Within SevenNet-l3i5 (machine-learned potential), VMo2C2 (space group R-3m) is found to have a lowest zone-centre optic mode frequency (negative when imaginary) of 104.4 1/cm. Within PET-OMAD-S (machine-learned potential), HfAl12 (space group Fm-3m) is found to have a lowest zone-centre optic mode frequency (negative when imaginary) of -177.0 1/cm. Within SevenNet-0 (machine-learned potential), Al7NP3As3 (space group R3m) is found to have a lowest zone-centre optic mode frequency (negative when imaginary) of 41.99 1/cm. Within PET-MAD-S 1.6 (machine-learned potential), LaY5Bi6 (space group C2/m) is found to have a lowest zone-centre optic mode frequency (negative when imaginary) of 38.13 1/cm. Within DFT (PBEsol), ScMnH5 (space group C2/c) is found to have a lowest zone-centre optic mode frequency (negative when imaginary) of -295.0 1/cm. Sc2AuTl (space group P4/mmm) was studied in PET-MAD-S 1.6 (machine-learned potential), where its lowest zone-centre optic mode frequency (negative when imaginary) equals 53.85 1/cm. Rh2Pt2Cu3 (space group C2/m) was studied in PET-OMat-S (machine-learned potential), where its lowest zone-centre optic mode frequency (negative when imaginary) equals 99.35 1/cm. K2TeCl4Br2 (space group I4/mmm) was studied in PET-MAD-S 1.6 (machine-learned potential), where its lowest zone-centre optic mode frequency (negative when imaginary) equals -51.82 1/cm. Within DFT-LDA, PdAgSn4 (space group P4/mmm) is found to have a lowest zone-centre optic mode frequency (negative when imaginary) of 49.42 1/cm. Within HSE06 hybrid DFT, Ni5S (space group C2/m) (remark: doubtful: a missing or small moment may come from starting with too little spin, or none) is found to have a lowest zone-centre optic mode frequency (negative when imaginary) of -137.7 1/cm. Within MACE-MPA-0 (machine-learned potential), Sc2O2Se (space group Immm) is found to have a lowest zone-centre optic mode frequency (negative when imaginary) of 13.23 1/cm. YMn2C2 (space group I4/mmm) was studied in MACE-MPA-0 (machine-learned potential), where its lowest zone-centre optic mode frequency (negative when imaginary) equals 101.1 1/cm.